DFT results

clean (111) surface of copper, 1-hexene adsorbed, supercell area of 0.88 nm² by r2SCAN+rVV10 -> shortest carbon–copper distance, from the molecule to the surface 2.31 Å, net charge of the adsorbed molecule by Bader charge analysis -0.02 e